{"compound": "a free-standing (100) film of 6 cation layers cut from antipolar orthorhombic (Pbca) HfO2", "system": "indexed on a 10.0 × 5.2 × 5.0 Å cell, bare", "method": "r2SCAN+rVV10", "remark": "not checked against measurements", "average bond length in cation layer 1 from the surface (averaged over both surfaces) [Å]": 2.075, "average bond length in cation layer 2 from the surface (averaged over both surfaces) [Å]": 2.128, "average bond length in cation layer 3 from the surface (averaged over both surfaces) [Å]": 2.135}
{"compound": "a free-standing (101) film of 8 cation layers cut from polar orthorhombic (Pca21) ZrO2", "system": "polar axis c, with 2 × (O replaced by 2 F) on each face per 37 Å² cell", "method": "r2SCAN+rVV10", "remark": "not checked against measurements; it may have no barrier to the lower form; only metastable", "avg. bond length (cation layer no. 1 from the +P surface) [Å]": 2.086, "avg. bond length (cation layer no. 2 from the +P surface) [Å]": 2.148, "avg. bond length (cation layer no. 3 from the +P surface) [Å]": 2.139, "avg. bond length (cation layer no. 4 from the +P surface) [Å]": 2.131, "avg. bond length (cation layer no. 5 from the +P surface) [Å]": 2.140, "avg. bond length (cation layer no. 6 from the +P surface) [Å]": 2.122}